At the DFT (PBE) level, TaVO5 [Pm] shows a mean distance from the V site to its 6 nearest neighbours of 1.939 Å. According to PBE+D3(BJ), W2V2S7Se [Pm] has a mean distance from the V site to its 6 nearest neighbours of 2.363 Å.